Calculations on Nb (Im-3m) with LDA yield a density of states within about 0.2 eV of the Fermi energy of 1.467 states/eV per atom and a mean Fermi speed of 5.785 10⁵ m/s. Calculations on orthorhombic PbGe$_9$ (Imm2, orthorhombic) (-4.5% uniaxial strain along [100]) with PBEsol yield a density of states within about 0.2 eV of the Fermi energy of 0.111 states/eV per atom, a strain-induced change in total energy of 14.71 meV atom⁻¹ and a uniaxial stress σ (positive in tension) of -3.975 GPa.